Simulation summary

Task: estimate the PBEsol result for MgZn3O4 (space group Pmm2) (at 10 GPa).
Answer: longest Mg–neighbour distance in the first coordination sphere 1.926 angstrom and (V − V_0)/V_0 -6.094 %